First-principles data

clean Cu(111) vs. amorphous Ta2O5 with 4.7 OH/nm², initial uptake of HfCl4 after the inhibitor trimethoxy(propyl)silane (100 Pa; a full layer wherever it stays), precursor pressure of 10 Pa
functional: transition-state theory on r2SCAN+rVV10 (no better than guessing on published processes)
remark: this method missed its lab check on sticking probabilities; first steps on ideal surfaces, not a film's selectivity; one patch of a glass that a learned potential made; the limits are for a further step that takes 1 s or no time; the slab has a lower form; this approach missed its lab check on selectivity; uptake on Ta2O5 may be too high
lower limit of log10 r_uptake(Cu(111)) − log10 r_uptake(Ta2O5) at 150 °C: -3.0
lower limit of log10 r_uptake(Cu(111)) − log10 r_uptake(Ta2O5) at 250 °C: -5.5
upper bound for the uptake rate on Cu(111) relative to that on Ta2O5, as log10, at 150 °C: 0.0
upper bound for the uptake rate on Cu(111) relative to that on Ta2O5, as log10, at 250 °C: 0.0